Formula  Case  Theory  Remark  Coverage-induced change in adsorption energy from the clean surface (positive if weaker) [eV]
HCO adsorbed on Ru(0001) with an Cl precoverage of 5.9 nm⁻²  slab cell with a surface area of 1.02 nm²  RPBE//rev-vdW-DF2  the same calculation in rev-vdW-DF2 missed its lab check on clean surfaces; an adsorbed state may be short-lived  0.27